Computed values

CaMg2Sb2 in P-3m1 by r2SCAN+rVV10 -> ratio of coherence conductivity κc to total lattice thermal conductivity κL at 300 K (BTE with the r2SCAN functional) 1 %, lattice thermal conductivity anisotropy ratio κ_max/κ_min at 300 K (BTE, r2SCAN) 1.10, isotopically pure average lattice thermal conductivity at 300 K (r2SCAN, BTE) 5.96 W/(m K), r2SCAN BTE 4ph share of heat-carrying phonon scattering at T = 300 K 7 %, fraction of lattice thermal conductivity κL retained in 50 nm grains at 300 K in r2SCAN with van der Waals interactions 49 %
CaZn2Ge2 in I4/mmm by r2SCAN meta-GGA -> red-green coordinate a* minus yellow-blue coordinate b* 6